Simulation summary

At the DFT (r2SCAN) level, ScAl3 on 6H-SiC(000-1) shows an interface energy of 1.66 J/m².

At the DFT (r2SCAN) level, InBi on GaN(000-1) shows an interface energy of 1.32 J/m².